Calculated properties

LaPdCuZn (space group R3m), -1.2% equibiaxial strain in (112̄0) | DFT-r2SCAN | density of electronic states g(E) within roughly 0.2 eV on either side of the Fermi level 0.565 states/eV per atom | avg. Fermi velocity vF 5.177 10⁵ m/s | elastic strain energy 2.039 meV atom⁻¹ | average in-plane stress (tensile positive) -1.500 GPa
ZnSbP (space group I212121), on the lattice of ZnAsP | DFT-PBEsol | density of electronic states g(E) within roughly 0.2 eV on either side of the Fermi level 0.011 states/eV per atom
NbVW (space group P3̄m1), +5.4% [0001]/[11̄00] shear strain | DFT-r2SCAN | density of electronic states g(E) within roughly 0.2 eV on either side of the Fermi level 1.057 states/eV per atom | elastic strain energy 7.567 meV atom⁻¹ | σ_shear 3.275 GPa
InB₂P₃ (space group P3m1) | r2SCAN+D3(BJ) | density of electronic states g(E) within roughly 0.2 eV on either side of the Fermi level 0.197 states/eV per atom
TiPt6Pd (space group P4/mmm), at 10 GPa | rMS-RPBEl | density of electronic states g(E) within roughly 0.2 eV on either side of the Fermi level 0.851 states/eV per atom
V-phase Sc₂AlSi₂ | DFT-PBEsol (remark: doubtful) | density of electronic states g(E) within roughly 0.2 eV on either side of the Fermi level 0.331 states/eV per atom
NbWVC₃ (space group Cm) | r2SCAN+SOC | density of electronic states g(E) within roughly 0.2 eV on either side of the Fermi level 0.572 states/eV per atom
TiP-type MoC, same cell size and shape as MoN | DFT-r2SCAN | density of electronic states g(E) within roughly 0.2 eV on either side of the Fermi level 0.314 states/eV per atom
CoPdAu₂In (space group P3m1) | AM05 (remark: not the ground state) | density of electronic states g(E) within roughly 0.2 eV on either side of the Fermi level 1.314 states/eV per atom | DOS spin polarization near EF -72.73 % | maximum site-projected spin moment 1.855 μB
YZrP₂ (space group P4/mmm) | DFT-PBEsol | density of electronic states g(E) within roughly 0.2 eV on either side of the Fermi level 0.336 states/eV per atom | avg. Fermi velocity vF 7.292 10⁵ m/s | shear modulus (VRH average) 74.27 GPa | Hill-averaged Young's modulus 184.1 GPa | elastic modulus C11 205.9 GPa | elastic modulus C12 113.6 GPa
ScGeS (space group P4/nmm), on the lattice of YGeS | rMS-RPBEl | density of electronic states g(E) within roughly 0.2 eV on either side of the Fermi level 0.353 states/eV per atom
AlGeSb (space group P3̄m1), same cell size and shape as GaGeSb | DFT-PBEsol | density of electronic states g(E) within roughly 0.2 eV on either side of the Fermi level 0.076 states/eV per atom
Nb₂WSi₆ (space group C222) | r2SCAN+SOC | density of electronic states g(E) within roughly 0.2 eV on either side of the Fermi level 0.287 states/eV per atom
ZrTi₂Se₆ (space group P3̄m1), -1.2% uniaxial deformation along [11̄00] | r2SCAN+D3(BJ) | density of electronic states g(E) within roughly 0.2 eV on either side of the Fermi level 0.163 states/eV per atom | elastic strain energy 1.100 meV atom⁻¹ | uniaxial stress σ (positive in tension) -1.261 GPa
MoZr₂TiN₄ (space group Pmm2) | DFT-HSE06 | density of electronic states g(E) within roughly 0.2 eV on either side of the Fermi level 0.287 states/eV per atom
Mg4IrCuIn2 (space group P-6m2) | DFT-PBEsol | density of electronic states g(E) within roughly 0.2 eV on either side of the Fermi level 0.368 states/eV per atom | shear modulus (VRH average) 31.98 GPa | Hill-averaged Young's modulus 84.17 GPa | elastic modulus C11 138.1 GPa | elastic modulus C12 88.29 GPa | elastic modulus C13 34.15 GPa